{"compound": "ZnCoBaP", "space_group": "P4/nmm", "method": "r2SCAN+rVV10", "CIE L*": 76, "redness (a*)": 8, "color parameter b*": 1, "chroma (C*ab)": 8}